Calculated properties

Ir<sub>5</sub>Ru<sub>7</sub> [#156] / HSE / E<sub>form</sub> -0.02 eV/atom
CaAuAl2 [Cmcm], In substituting for Al, 1 in 16 / r²SCAN / electronic DOS in a window of about ±0.4 eV centered on the Fermi energy 0.298 states/eV per atom
scheelite-type lutetium phosphate, neutral Li interstitial defect, 24-atom cell, chemical potentials of the pure elements / HSE (remark: doubtful: it includes the strain energy of another functional's geometry) / E<sub>f</sub> 3.40 eV
NbIrPb [F-43m] / HISS / atomic volume 20.2 Å3/atom
InSbSe<sub>4</sub> [#10], S-on-Se substitution (next to 2 In, 1 Sb and 1 Se), 1 of 16 replaced / rVV10 / electronic DOS in a window of about ±0.4 eV centered on the Fermi energy 0.586 states/eV per atom
Nb5Cu [P4/mmm], (101) surface, 12.4 Å film / SG4 (remark: doubtful: it includes the strain energy of another functional's geometry) / surface energy 2.70 J m⁻²
Mo<sub>3</sub>W<sub>2</sub>S<sub>2</sub>Se<sub>8</sub>, Ta-on-W substitution (next to 6 Se) in a sheet, 25% Ta-doped / mTASK / E<sub>vac</sub> − E<sub>F</sub> 5.30 eV
ThLi<sub>2</sub>K<sub>2</sub>S<sub>4</sub> [#12], (010) face, 4.1 Å thick / r²SCAN / surface energy 0.50 J m⁻²
CsGaSe2 [C2] / GGA-PBEsol / a 12.80 Å / b-axis lattice constant 7.573 Å / lattice parameter c 6.270 Å
MoTaS<sub>2</sub>Se<sub>2</sub> [#26] / SG4 / electronic DOS in a window of about ±0.4 eV centered on the Fermi energy 0.516 states/eV per atom
ZnLa<sub>3</sub>O<sub>6</sub> [#36], Ga-on-Zn substitution, 1 of 4 replaced / r²SCAN / a 9.442 Å / b-axis lattice constant 11.81 Å / lattice parameter c 5.682 Å / average nearest-neighbor distance at the 4-coordinate dopant site 1.866 Å / ΔV<sub>atom</sub>/V<sub>atom</sub> -0.050 %
Hf<sub>6</sub>O [#12], S-on-O substitution, 1 of 4 replaced / r2SCAN+rVV10 (remark: doubtful: it includes the strain energy of another functional's geometry) / substitutional energy 3.30 eV
PdZr<sub>6</sub>Te<sub>2</sub> [#189], (10-10) face, 6.7 Å thick / r2SCAN+SOC (remark: doubtful: it includes the strain energy of another functional's geometry) / surface energy 1.34 J m⁻²
AuBa<sub>3</sub> [#63] / r2SCAN+rVV10 / atomic volume 47.0 Å3/atom
CdZn5O6 [C2/m], neutral O vacancy (next to 6 Zn), 24-atom cell / HISS / calculated largest energy gap near the Fermi level 1.744 eV / calculated HOMO-LUMO gap 1.744 eV
ordered Ge<sub>2.5</sub>Si<sub>4.5</sub>C [#25] / GGA-PBEsol / electronic DOS in a window of about ±0.4 eV centered on the Fermi energy 0.065 states/eV per atom
W2MoVO8 [Cmmm], (010) surface, 3.4 Å film / PET-OMat-S (machine-learned potential) / surface energy 0.96 J m⁻²
Co<sub>4</sub>FeHf [#216], Ni-on-Co substitution, 1 of 16 replaced / HSE03 (remark: doubtful: the cells may be in different spin or electronic states, so their differences needn't come from the stated change) / electronic DOS in a window of about ±0.4 eV centered on the Fermi energy 0.448 states/eV per atom / spin polarisation near the Fermi level -24.96 % / total spin moment m<sub>s</sub> of the cell 37.35 μ_B
AuMgBa [#129], (101) face, 11.9 Å thick / r²SCAN / calculated energy band gap 0.00 eV
stannite-type SnHgCu<sub>2</sub>Se<sub>4</sub>, Nb-on-Sn substitution, 1 of 4 replaced / HSE (remark: doubtful: the moment doesn't fit the electron count, so bands are partly filled on this k-mesh) / calculated HOMO-LUMO gap 0.000 eV / total spin moment m<sub>s</sub> of the cell 0.750 μ_B / max. atomic spin moment m<sub>s</sub> 0.523 μ_B
ZnMoZrHf [#99], (110) face, 4.8 Å thick / HSE12+SOC / calculated energy band gap 0.00 eV
Si3C [P-3m1], neutral C vacancy, 32-atom cell / r²SCAN / avg. 1NN radial relaxation around the defect (+ outward, − inward) -0.272 Å / maximum host-atom displacement 1.403 Å
La<sub>4</sub>GeP<sub>2</sub>Se [#10], neutral O interstitial defect, 32 atoms/cell / AM05 / electronic DOS in a window of about ±0.4 eV centered on the Fermi energy 0.330 states/eV per atom
Sn<sub>4</sub>PSe<sub>3</sub> [#139] / GGA-PBEsol / atomic volume 24.9 Å3/atom
V<sub>2</sub>Ti<sub>2</sub>ZrN<sub>5</sub> [#139] / SG4 / electronic DOS in a window of about ±0.2 eV centered on the Fermi energy 0.576 states/eV per atom
Cu<sub>2</sub>Ir<sub>7</sub>La<sub>3</sub> [#12], neutral Cu-on-La antisite (20-fold site), 36-atom cell, chemical potentials of the pure elements / PET-OMat-S (machine-learned potential) / E<sub>f</sub> 4.62 eV
Ni<sub>4</sub>ZrP<sub>2</sub> [#136], Nb-on-Zr substitution, 1 of 4 replaced / HSE (remark: doubtful: the average over energy may be far from the value at the Fermi level itself, and can even change the other way) / electronic DOS in a window of about ±0.4 eV centered on the Fermi energy 0.476 states/eV per atom
Ba<sub>2</sub>GeO<sub>2</sub>S<sub>2</sub> [#11] / r2SCAN+D3(BJ) / atomic volume 22.1 Å3/atom
barium copper sulfur fluoride, (100) thin film, film thickness ~8 Å / N12-SX / conduction band minimum below the vacuum level 1.33 eV
Al<sub>2</sub>GaIn<sub>3</sub>P<sub>3</sub>Sb<sub>2</sub>As [#146] / AM05 (remark: doubtful: it includes the strain energy of another functional's geometry) / energy relative to the composition-weighted average of In<sub>4</sub>Al<sub>2</sub>P<sub>3</sub>Sb<sub>2</sub>As and Ga<sub>4</sub>Al<sub>2</sub>P<sub>3</sub>Sb<sub>2</sub>As in their R3 forms 37.53 meV per atom
AgZrHf [#123] / GGA-PBEsol / E<sub>form</sub> -0.13 eV/atom
Pt<sub>3</sub>Ge<sub>2</sub> [#63] / r²SCAN / electronic DOS in a window of about ±0.4 eV centered on the Fermi energy 0.377 states/eV per atom